Crystal & System & Theory & Remark & 200 °C forward rate constant, log10(k/s⁻¹) & 300 °C forward rate constant, log10(k/s⁻¹) & 400 °C forward rate constant, log10(k/s⁻¹) \\
\hline
the reaction HCOOH* → CHOH* + O* on Ir(111) precovered with 1.9 (Cp) per nm² & 1.61 nm² cell & harmonic transition-state theory on RPBE//rev-vdW-DF2 & the layer has a lower arrangement that the search missed; the reactant is unbound in this method, so this means little & 1.4 & 3.3 & 4.5 \\